[PBEsol] PbSi5Ge6 (C2): mean distance between the lead site and the 4 closest atoms = 2.653 Å
[r2SCAN] Cs2PbSe3 (C2/m): mean distance between the lead site and the 4 closest atoms = 2.641 Å
[PBE] PbSi3C (C2/m): mean distance between the lead site and the 4 closest atoms = 2.970 Å
[r2SCAN] PbSi3 (C2/m): mean distance between the lead site and the 4 closest atoms = 2.706 Å
[PBEsol] PbSi3C4 (Cm): mean distance between the lead site and the 4 closest atoms = 2.166 Å
[PBE] Cd3Pb2Se4Te (Cm): mean distance between the lead site and the 4 closest atoms = 3.032 Å
[PBE] Pb2GeSi5 (Cm): mean distance between the lead site and the 4 closest atoms = 2.698 Å
[PBE] Sn2GePb (Pm): mean distance between the lead site and the 4 closest atoms = 2.910 Å
[rVV10] PbZnO2 (P21/m): mean distance between the lead site and the 4 closest atoms = 2.464 Å
[PBEsol] Pb2LaTaO6 (C2/m): mean distance between the lead site and the 4 closest atoms = 2.498 Å
[PBEsol] SnPb6Ge7 (C2): mean distance between the lead site and the 4 closest atoms = 2.736 Å
[r2SCAN] Pb3ZnS3Se (Pm): mean distance between the lead site and the 4 closest atoms = 2.895 Å
[PBE] SnPbSi (Cm): mean distance between the lead site and the 4 closest atoms = 2.795 Å
[PBE] Sn4GePb3 (Pm): mean distance between the lead site and the 4 closest atoms = 2.960 Å
[r2SCAN] Pb5Ge7 (C2): mean distance between the lead site and the 4 closest atoms = 3.093 Å
[PBEsol] PbGe5 (P21): mean distance between the lead site and the 4 closest atoms = 2.818 Å
[PBEsol] Pb4SSeTe2 (C2/m): mean distance between the lead site and the 4 closest atoms = 3.067 Å
[PBEsol] PbSeO4 (C2/c): mean distance between the lead site and the 4 closest atoms = 2.652 Å
[PBE] PbSi7 (Pm): mean distance between the lead site and the 4 closest atoms = 2.624 Å
[PBE] ZnCdPb4O6 (Cm): mean distance between the lead site and the 4 closest atoms = 2.363 Å
[r2SCAN] Pb3HgS2Se2 (Cm): mean distance between the lead site and the 4 closest atoms = 2.902 Å
[PBE] Au2PbS3 (Cc): mean distance between the lead site and the 4 closest atoms = 2.590 Å